First-principles data

Formula; Symmetry; Theory; Aggregate shear-wave velocity V_S [km/s]; Debye temperature from elastic constants [K]
Al1 Br4 Hg2 In1; Cm; GGA-PBEsol; 0.914; 95.55